First-principles data

Sr-doped m-ZrO2 (P21/c), 3.12 cat% Sr, with 1.56% compensating O vacancies, +3% biaxial strain relative to the polar phase's (111) plane, lowest-energy orientation for this phase, one Zr31SrO63 SQS cell by HSE06 on r2SCAN+rVV10 geometries (remark: not checked against measurements) => HOMO offset relative to the polar Pca2_1 film, with levels aligned at the anions -0.11 eV, conduction band minimum relative to that of the polar Pca21 film (aligned at the anions) -0.10 eV
Sr-doped m-HfO2 (P21/c), 3.12 cat% Sr, with 1.56% compensating O vacancies, -2% biaxial strain relative to the polar phase's (001) plane, lowest-energy orientation for this phase, one Hf31SrO63 SQS cell by HSE06 on r2SCAN+rVV10 geometries (remark: not checked against measurements) => HOMO offset relative to the polar Pca2_1 film, with levels aligned at the anions -0.04 eV, conduction band minimum relative to that of the polar Pca21 film (aligned at the anions) 0.07 eV
antipolar orthorhombic (Pbca) HfO2 with Ba on 3.12% of the cation sites and compensating vacancies on 1.56% of the O sites, clamped to the polar phase's (111) plane at -2% biaxial strain, in its own lowest orientation, one quasi-random Hf31BaO63 cell by HSE06 on r2SCAN+rVV10 geometries (remark: not checked against measurements) => HOMO offset relative to the polar Pca2_1 film, with levels aligned at the anions -0.08 eV, conduction band minimum relative to that of the polar Pca21 film (aligned at the anions) 0.19 eV
scandium-doped ZrO2, antipolar orthorhombic phase (Pbca), 6.25% of cation sites doped, 1.56% of oxygen sites vacant as compensation, +1% biaxial strain relative to the polar phase's (001) plane, lowest-energy orientation for this phase, one Zr30Sc2O63 SQS cell by HSE06 on r2SCAN+rVV10 geometries (remark: not checked against measurements) => HOMO offset relative to the polar Pca2_1 film, with levels aligned at the anions -0.11 eV, conduction band minimum relative to that of the polar Pca21 film (aligned at the anions) -0.02 eV
orthorhombic HfO2 (space group Pbca, antipolar), epitaxially strained to the (111) plane of the polar phase at -1% biaxial strain, in its own lowest-energy orientation by HSE06 on r2SCAN+rVV10 geometries (remark: not checked against measurements) => HOMO offset relative to the polar Pca2_1 film, with levels aligned at the anions -0.13 eV, conduction band minimum relative to that of the polar Pca21 film (aligned at the anions) -0.20 eV
P42/nmc tetragonal Hf0.5Zr0.5O2 containing 6.25% titanium on the metal sites, -3% biaxial strain relative to the polar phase's (111) plane, lowest-energy orientation for this phase, one Hf15Zr15Ti2O64 SQS cell by HSE06 on r2SCAN+rVV10 geometries (remark: not checked against measurements; the tetragonal cell is distorted, and is tetragonal only on average) => HOMO offset relative to the polar Pca2_1 film, with levels aligned at the anions -0.14 eV, conduction band minimum relative to that of the polar Pca21 film (aligned at the anions) -0.19 eV